{"compound": "SbPO4", "space_group": "P21/m", "system": "(010) surface, 18.2 Å film", "method": "r2SCAN", "valence band maximum below the vacuum level [eV]": 7.01}
{"compound": "(100) ordered Mg₀.₅Zn₀.₅F₂ surface", "space_group": "Cmmm, #65", "system": "12.9 Å thick", "method": "optB88-vdW", "valence band maximum below the vacuum level [eV]": 9.46}
{"compound": "Bi1 Sb1 Se1 Te2", "space_group": "P2/m, #10", "system": "two-dimensional crystal, N = 2 layers", "method": "HSE06", "valence band maximum below the vacuum level [eV]": 5.05}
{"compound": "(11-20) ordered In₀.₅Ga₀.₅As surface", "space_group": "P3m1, #156", "system": "8.4 Å thick", "method": "PBE", "valence band maximum below the vacuum level [eV]": 5.11}
{"compound": "Mo1 Pt1 S3 Se1", "space_group": "Pm, #6", "system": "two-dimensional crystal, N = 2 layers", "method": "optB88-vdW", "remark": "doubtful", "valence band maximum below the vacuum level [eV]": 5.73}
{"compound": "Sn4Se5S3", "space_group": "Cm", "system": "sheet, 2 layers", "method": "r2SCAN+D3(BJ)-ATM", "remark": "doubtful", "valence band maximum below the vacuum level [eV]": 6.36}
{"compound": "WMoSe4", "space_group": "C2/m", "system": "sheet, 1 layer", "method": "optB88-vdW", "valence band maximum below the vacuum level [eV]": 5.46}
{"compound": "S1 Se1 W1", "space_group": "R3m, #160", "system": "two-dimensional crystal, N = 2 layers", "method": "HSE06@PBE", "remark": "doubtful", "valence band maximum below the vacuum level [eV]": 5.88}
{"compound": "(010) Hf1 O4 V1 surface", "space_group": "Pc, #7", "system": "14.8 Å thick", "method": "PW91", "valence band maximum below the vacuum level [eV]": 4.65}
{"compound": "Bi1 Sb1 Te3", "space_group": "R3m, #160", "system": "two-dimensional crystal, 1 layer thick", "method": "PBEsol+D3(BJ)", "remark": "doubtful", "valence band maximum below the vacuum level [eV]": 5.08}
{"compound": "ordered Sn₀.₂₅Ge₀.₇₅Se", "space_group": "P2₁/m, #11", "system": "two-dimensional crystal, 1 layer thick", "method": "rev-vdW-DF2", "remark": "doubtful", "valence band maximum below the vacuum level [eV]": 4.56}
{"compound": "AlSe", "space_group": "C2/m", "system": "sheet, 4 layers", "method": "PBE0@PBE", "valence band maximum below the vacuum level [eV]": 5.64}
{"compound": "MgAl2S4", "space_group": "R-3m", "system": "sheet, 1 layer", "method": "LDA", "valence band maximum below the vacuum level [eV]": 5.53}
{"compound": "CdI2-type NiO₂", "system": "two-dimensional crystal, 1 layer thick", "method": "LDA", "valence band maximum below the vacuum level [eV]": 8.65}
{"compound": "(100) As2 In3 P1 surface", "space_group": "Imm2, #44", "system": "8.5 Å thick", "method": "SCAN", "valence band maximum below the vacuum level [eV]": 5.20}
{"compound": "Pt1 S1 Se1", "system": "two-dimensional crystal", "method": "PBE", "remark": "doubtful", "valence band maximum below the vacuum level [eV]": 6.31}
{"compound": "PbSnO2", "space_group": "P4mm", "system": "sheet, 2 layers", "method": "rev-vdW-DF2", "remark": "doubtful", "valence band maximum below the vacuum level [eV]": 5.61}
{"compound": "HgCdSeTe", "space_group": "R3m", "system": "(11-20) surface, 9.1 Å film", "method": "PBE", "valence band maximum below the vacuum level [eV]": 5.31}
{"compound": "(010) Ag1 Al1 S1 Se1 surface", "space_group": "Cc, #9", "system": "12.5 Å thick", "method": "PBE", "valence band maximum below the vacuum level [eV]": 5.77}
{"compound": "Mo2 Se3 Te3 W1", "system": "two-dimensional crystal", "method": "PW91", "remark": "doubtful", "valence band maximum below the vacuum level [eV]": 5.50}
{"compound": "(11-20) ordered In₀.₂Ga₀.₄Al₀.₄P surface", "space_group": "R3m, #160", "system": "7.8 Å thick", "method": "PBEsol", "valence band maximum below the vacuum level [eV]": 5.52}
{"compound": "(100) Ba1 Te3 surface", "space_group": "P-42₁m, #113", "system": "4.0 Å thick", "method": "PBE", "valence band maximum below the vacuum level [eV]": 3.47}
{"compound": "1T-SnSe₂", "space_group": "P-3m1, #164", "system": "two-dimensional crystal, N = 3 layers", "method": "r2SCAN+rVV10", "valence band maximum below the vacuum level [eV]": 6.24}
{"compound": "(010) Al2 B2 N3 P1 surface", "space_group": "Cm, #8", "system": "4.0 Å thick", "method": "PBEsol", "valence band maximum below the vacuum level [eV]": 5.05}
{"compound": "SnSSe", "space_group": "C2/m", "system": "sheet, 2 layers", "method": "LDA", "valence band maximum below the vacuum level [eV]": 6.29}
{"compound": "rhombohedral Bi₂Te₃", "space_group": "R-3m, #166", "system": "two-dimensional crystal, N = 2 layers", "method": "PBEsol+D3(BJ)", "valence band maximum below the vacuum level [eV]": 5.17, "expt.": "Bi2Te3 (R-3m): ionisation energy = 5.3 eV (photoemission threshold)"}
{"compound": "Ga1 Se1 Te1 Tl1", "space_group": "R3m, #160", "system": "two-dimensional crystal, 1 layer thick", "method": "rev-vdW-DF2", "remark": "doubtful", "valence band maximum below the vacuum level [eV]": 5.32}
{"compound": "(100) rutile HfO₂ surface", "space_group": "P4₂/mnm, #136", "system": "7.3 Å thick", "method": "PBEsol", "valence band maximum below the vacuum level [eV]": 7.62}
{"compound": "(100) ordered Sn₀.₅Ge₀.₅O₂ surface", "space_group": "P-42₁m, #113", "system": "9.2 Å thick", "method": "PBE", "valence band maximum below the vacuum level [eV]": 7.95}
{"compound": "Al2PAs", "space_group": "R3m", "system": "(11-20) surface, 13.8 Å film", "method": "PBEsol", "valence band maximum below the vacuum level [eV]": 5.49}
{"compound": "(10-10) wurtzite AlP surface", "system": "10.0 Å thick", "method": "PBE", "valence band maximum below the vacuum level [eV]": 5.71}
{"compound": "wurtzite GaP", "space_group": "P63mc", "system": "(11-20) surface, 3.8 Å film", "method": "PBE", "valence band maximum below the vacuum level [eV]": 5.67, "expt.": "GaP (F-43m): ionisation energy = 6.01 eV"}